DFT results

Within HSE06 + spin-orbit coupling, the junction between In0.125Ga0.875As and Al0.625Ga0.375As0.625Sb0.375 on a (001) In0.125Ga0.875As substrate is found to have a conduction band offset of Al0.625Ga0.375As0.625Sb0.375 with respect to In0.125Ga0.875As of 0.495 eV, a valence band offset of In0.125Ga0.875As with respect to Al0.625Ga0.375As0.625Sb0.375 of -0.149 eV, a calculated band gap E_g of In0.125Ga0.875As of 1.051 eV and a calculated band gap E_g of Al0.625Ga0.375As0.625Sb0.375 of 1.398 eV.

P42/mmc PtS(100) on Immm Sr2PdO3(001) was studied in r2SCAN+rVV10 with HSE06 band edges, where its valence band offset of PtS with respect to Sr2PdO3 equals 0.47 eV and its conduction band offset of PtS with respect to Sr2PdO3 equals 0.01 eV.

Within r2SCAN+rVV10 with HSE06 band edges, orthorhombic V6Si5(010) on tetragonal Na2HgO2(001) (remark: this method failed a lab check: a barrier's change between two metals on one substrate) is found to have an electron Schottky barrier of 1.83 eV and a hole Schottky barrier of 0.96 eV.

Within r²SCAN, the crystalline Hf3Re–HfO2 interface, with 2 interfacial O atoms per nm² (remark: a learned potential made the glass; this method failed its lab check) is found to have an effective work function of the metal on the dielectric of 3.515 eV.

anticotunnite Cs2S(101) on monoclinic HfO2(10-1) was studied in r2SCAN+rVV10 with HSE06 band edges, where its valence band offset of Cs2S with respect to HfO2 equals 1.69 eV and its conduction band offset of Cs2S with respect to HfO2 equals -0.75 eV.

TaC on 3C-SiC(001) was studied in r2SCAN with HSE06 band edges (remark: this method failed its lab check), where its electron Schottky barrier equals 0.45 eV and its hole Schottky barrier equals 1.77 eV.

Ni4B3 on c-BN(110) was studied in r²SCAN, where its interfacial energy per unit area (γ_int) equals 4.14 J m⁻².

I4/mmm NbGa3(112) on P-3m1 Sb2Te(0001) was studied in r2SCAN+rVV10, where its ideal work of separation (W_sep) equals 1.09 J m⁻², its shortest interatomic distance across the interface equals 2.79 Å and its work function of NbGa3 minus that of Sb2Te equals 0.05 eV.

Within r2SCAN+rVV10 with HSE06 band edges, hexagonal MoSe2(0001) on orthorhombic LaGaO3(110) is found to have a valence band offset of MoSe2 with respect to LaGaO3 of 1.87 eV and a conduction band offset of MoSe2 with respect to LaGaO3 of -2.24 eV.

HfSi2 on Si(001), with Cl segregation was studied in r²SCAN, where its interfacial energy per unit area (γ_int) equals 0.81 J m⁻².

Within a dielectric-dependent hybrid + spin-orbit coupling, the junction between KTaO3 and CaSnO3 on a (001) KTaO3 substrate (remark: this method failed a lab check: barrier for electrons) is found to have a conduction band offset of CaSnO3 with respect to KTaO3 of 0.436 eV.

the Nb0.9La0.1O2.4/GaN heterojunction was studied in r2SCAN with hybrid band edges (remark: a learned potential made the glass), where its valence band offset of GaN with respect to Nb0.9La0.1O2.4 equals 1.206 eV.

Pd on AlN(0001) was studied in r²SCAN, where its interfacial energy per unit area (γ_int) equals 1.74 J m⁻².

Within r2SCAN+rVV10, the cubic ScPt3(110)/cubic FeCo(110) interface is found to have an ideal work of separation (W_sep) of 4.76 J m⁻², a shortest interatomic distance across the interface of 2.49 Å and a work function of ScPt3 minus that of FeCo of -0.20 eV.

C2/c LaNbO4(22-1) on R3m InSe(0001) was studied in r2SCAN+rVV10, where its ideal work of separation (W_sep) equals 0.42 J m⁻², its shortest interatomic distance across the interface equals 2.28 Å and its interface dipole equals -0.20 eV.

Fe on Ga2AsP(110) was studied in r2SCAN with HSE06 band edges (remark: this method failed a lab check: a barrier's change between two contacts on one III–V crystal; this method failed a lab check: a barrier's change between two nitrides or other such compounds on Si or Ge), where its electron Schottky barrier equals 1.03 eV and its hole Schottky barrier equals 0.78 eV.

Within r²SCAN, crystalline Nb3TiN4 on amorphous HfSiO4 with 7 O/nm² between them (remark: a learned potential made the glass; this method failed its lab check) is found to have an effective work function of the metal on the dielectric of 5.898 eV.

tetragonal CuAlTe2 (space group I-42d) was studied in r2SCAN+rVV10, where its calculated E_g (with SOC) equals 1.54 eV. As measured, it has a band gap of 2.06 eV (approximate).

Within r2SCAN+rVV10 with HSE06 band edges, hexagonal WN(0001) on orthorhombic SrV2O6(001) (remark: this method failed a lab check: a barrier's change between two metals on one substrate) is found to have an electron Schottky barrier of 0.53 eV and a hole Schottky barrier of 3.68 eV.

Al0.6875Ga0.3125As0.6875P0.3125/Zn0.8125Mg0.1875S0.25Se0.75 on GaAs(110) was studied in HSE06 + spin-orbit coupling (remark: this method failed a lab check: barrier for electrons), where its conduction band offset of Zn0.8125Mg0.1875S0.25Se0.75 with respect to Al0.6875Ga0.3125As0.6875P0.3125 equals -0.219 eV.

Within r2SCAN+rVV10, the interface between Ca(111) and Al-terminated Ti3AlC2(0001) is found to have a separation work of 1.64 J m⁻², an adhesion energy W_ad (capped at twice the metal's surface energy) of 1.12 J m⁻², an equilibrium contact angle of 0 deg and a vertical distance across the interface of 2.50 Å.

Within r²SCAN, Ag in Ti is found to have a change in stacking fault energy per unit solute concentration of -13.291 mJ/m² per at.%, a solute-free stacking fault energy of 349.498 mJ/m² and a solute relaxation volume of -0.794 Å³.

Within r2SCAN+rVV10, the orthorhombic Pd3S(110)/hexagonal K3Bi(10-10) interface (remark: this method failed a lab check: work of separation) is found to have an ideal work of separation (W_sep) of 1.14 J m⁻².

the antifluorite Rh2P(100)/tetragonal CoPt(001) interface was studied in r2SCAN+rVV10, where its ideal work of separation (W_sep) equals 5.56 J m⁻², its shortest interatomic distance across the interface equals 2.57 Å and its work function of Rh2P minus that of CoPt equals 0.32 eV.